{"compound": "substitutional Al on an In site with added H near the amorphous Al2O3/amorphous In3GaZn2O8 interface", "system": "z = 0.1 Å into amorphous Al2O3, with z = 0 at interface 1", "method": "TASK", "remark": "one site in one model; shallow levels aren't counted; includes a wider rearrangement of the stack", "stable charge q between the valence and conduction band edges of a-In3GaZn2O8 [e]": 1}
{"compound": "an O vacancy near the interface of amorphous HfO2 on amorphous In3GaZn2O8", "system": "5.5 Å into the amorphous HfO2 from interface 1, at a site bonded to 4 Hf", "method": "r2SCAN", "remark": "one site in one model; shallow levels aren't counted; a nearby site is lower; a lower state of another sort isn't counted; a lower structure may be missing", "stable charge q between the valence and conduction band edges of a-In3GaZn2O8 [e]": 2}